First-principles data

* Al4 Li9 (space group P-1): PBE formation energy per atom -0.2 eV/atom